1. In on As's site near the interface of HfO2 on In-terminated InAs(001), 5.0 Å into the InAs from interface 2, the lower cation-terminated (001) face of InAs against HfO2, at a site bonded to 4 In: TASK (remark: one site in one model; the same calculation in HSE06 missed its lab check) transition level above valence band of InAs (+1/0) 0.12 eV, transition level above valence band of InAs (0/-1) 0.40 eV
2. V_As near the Al$_{2}$O$_{3}$/InAs(001) interface (In-terminated InAs), d = 5.1 Å from interface 1 on the InAs side, upper InAs (001) face with cation termination contacting Al$_{2}$O$_{3}$, 4×In coordination: HSE06 (remark: one site in one model; one charge is only metastable; the defect moves or rebonds away from this site; this method missed its lab check) transition level above valence band of InAs (-1/-3) 1.08 eV, transition level below conduction band of InAs (-1/-3) -0.84 eV, transition level above valence band of amorphous Al2O3 (-1/-3) 3.44 eV, transition level below conduction band of amorphous Al2O3 (-1/-3) 2.00 eV, transition level above valence band of InAs (-2/-3) 1.06 eV, transition level below conduction band of InAs (-2/-3) -0.81 eV